First-principles data

Task: estimate the ωB97M-V//ωB97X-D3(BJ) result for the gas-phase fragmentation [Co(NH2)]⁻ → [NH2]⁻ + Co (remark: not checked against measurements).
Answer: D(0 K) 3.17 eV

Q: What does ωB97M-V//ωB97X-D3(BJ) give for the unimolecular decomposition IrH2Cl2⁻ → Cl⁻ + IrH2Cl in vacuum (remark: not checked against measurements)?
A: The D(0 K) is 2.81 eV.